Crystal	Symmetry	Case	Functional	Remark	Result
Pb8S5Se3	P1	In substituting for Pb (site 3 of 8), 1 in 16	GGA-PBEsol	-	lattice constant a 4.219 Å; lattice constant b 9.424 Å; lattice constant c 11.12 Å; change in volume per atom -1.293 %
Pd3Cu	P63/mmc	(10-10) surface, 9.3 Å film	r²SCAN	-	work function 5.0 eV
CsKPdH₄	I4̄m2, #119	-	HSE	doubtful	hole mass (harmonic mean over directions) 8.289 m_e
Mg₂Si(100)	P4/nmm, #129	6.2 Å thin film	r²SCAN	-	mean distance to the nearest neighbour 2.642 Å; distance between the film's outermost nuclei 4.522 Å; shortest distance between two atoms 2.589 Å